Calculated properties

With HSE, we obtain for antifluorite rubidium monoxide in Fm3̄m a computed minimum direct band gap of 3.360 eV. With HISS, we obtain for Be₂SnSiAs₄ in I4̄ a lowest zone-center optical phonon frequency (negative if imaginary) of 107.7 cm⁻¹. Calculations on HfTiMnNi in P4mm with vdW-DF-cx yield an enthalpy of formation of -0.4 eV per atom. With EV93, we obtain for SnSi₅C₆ in Pmm2 (remark: doubtful) a mean electronic dielectric constant ε∞ of 7.318 and a mean long-wavelength refractive index of 2.705. With DFT-LDA, we obtain for AlAsS₃Se in P1 a volume of 23 Å³/atom. Calculations on KGeF₃ in P2₁/m with HSE yield a computed band gap Eg of 5.1 eV. Calculations on cubic antiperovskite Sr₃SnO with TPSS yield a computed band gap Eg of 0.0 eV. With r²SCAN, we obtain for TlCu₃O₂ in P3̄m1 (remark: doubtful: it relaxed to a cell whose proportions differ from the given one's by over 8%; without LO-TO splitting) a top zone-centre optical mode of 608 cm⁻¹.